* LiCoAsO4 (Pnma): r²SCAN+U density 4.45 g/cm³, ΔE vs. competing phases 6 meV per atom
* Ba₃MnN₃ (P6₃/m, hexagonal): DFT-r2SCAN largest local moment 0.96 μ_B, magnetisation μ0M 0.00 T, Fermi-level spin polarization magnitude 0.00 %, ferromagnetic stabilization energy relative to the lowest competing magnetic order -9 meV per magnetic atom
* NbSbTe (C2/m): r²SCAN+rVV10 enthalpy of formation -0.3 eV atom⁻¹
* Cs₃Mg₂H₇ (I4/mmm, tetragonal): DFT-HSE06 theoretical smallest valence-to-conduction band separation at the same k-point 4.45 eV
* Sc4Ir7Si6 (Im-3m): DFT-r2SCAN ω_log (r2SCAN) 20.4 meV, electron–phonon coupling constant times mean square phonon energy in r2SCAN 194 meV²
* CoTaTe₂ (P2₁/c, monoclinic): r²SCAN+rVV10 exfoliation energy normalised by in-plane area 23.4 meV/Å^2
* LiV₂N₃ (P6₃/mcm, hexagonal): DFT-r2SCAN magnetic moment 0.1 μB per atom
* Hf₂Zn(102) slab (I4/mmm, tetragonal): DFT-r2SCAN WF 4.1 eV
* Zr₅Bi (Cmmm, orthorhombic): DFT-r2SCAN magnetic moment 0.1 μB per atom
* Ti3Ta2C5 (C2/m): DFT-r2SCAN G-modulus 222 GPa, E-modulus 530 GPa
* monoclinic Cr₅Te₈(111̄) slab: DFT-r2SCAN WF 5.1 eV
* ZrVMo(103) slab (Imma, orthorhombic): DFT-r2SCAN WF 3.7 eV
* Y₃RuGe₂ (Pnma, orthorhombic): r²SCAN+DMFT at 600 K with a fixed double counting, paramagnetic DMFT-calculated electronic gap of the paramagnet 0.0 eV, DMFT mass renormalization 1.04, γ_DMFT per f.u. 7.8 mJ/(mol K²), instantaneous local moment from dynamical mean-field theory 1.447 μ_B, long-lived local magnetic moment (DMFT) 0.06 μ_B
* Cu2InBS4 (I-42m): DFT-r2SCAN magnetic moment 0.0 μB per atom
* C6H5OF (P21): G0W0 from r²SCAN, before the exciton one-shot GW bandgap before subtracting the exciton binding energy 6.65 eV
* Sc₂GeTe₄ (C2/m, monoclinic): DFT-r2SCAN magnetic moment 0.0 μB per atom